Simulation summary

0.5 ML O(3-fold hollow)/Mo(110)-(2×1), surface Mo atom (bonded to H, O and 10 Mo; 1.2 Å below the adsorbate-free surface's top heavy atom) beside reacted imidazole (split into C3H3N2 (on Mo) and H (on Mo)), coverage 0.89 × 10¹⁴ cm⁻²
functional: r2SCAN ΔSCF on r2SCAN+rVV10 geometries
remark: its lab check passed, but had no case like this; other products may be lower
core-level Mo 3d5/2 binding energy (from the Fermi level, calibrated to one measured line): 228.07 eV
core-level Mo 3d5/2 binding-energy shift (relative to the substrate's own line): 0.17 eV
initial-state part of the Mo 3d5/2 shift (relative to the substrate's own line): 0.26 eV
final-state (screening) part of the Mo 3d5/2 shift (relative to the substrate's own line): -0.09 eV